HgI2/GeBi2Te4 heterobilayer | HSE06 with a spin-orbit shift | calculated lower sheet's gap: 0.532 eV | calculated upper sheet's gap: 2.560 eV